| Crystal | Symmetry | System | Theory | Computed Eg (direct) [eV] |
|---|---|---|---|---|
| SnSiO4 | Pmmm | at 10 GPa | HSE06@PBE | 4.218 |
| Hf3ZrS6Se2 | Cm | +2.4% biaxial strain in the (100) plane | PBE+D3(BJ) | 0.741 |